Simulation summary

r²SCAN+rVV10 predicts that an S atom (in SH; bonded to H, and to Sn of the surface; accepting 2 H bonds from O, donating an H bond to O) of the adsorbed product of the step OH* + H2S → SH* + H2O on hydroxylated rutile SnO2(110) with surface densities of 4.7 terminal and 4.7 bridging OH per nm² (coverage 0.78 per nm²) (remark: the product may have lower forms) has a d(S–H) of 1.35 angstrom, a r(S_ads–Sn_surf) of 2.47 angstrom, a shortest accepted hydrogen-bond distance r(H···A) with O as donor of 2.19 angstrom, a d(H···O) of the donated H-bond of 2.11 angstrom and a vertical distance above the highest heavy atom of the adsorbate-free surface of 0.6 angstrom.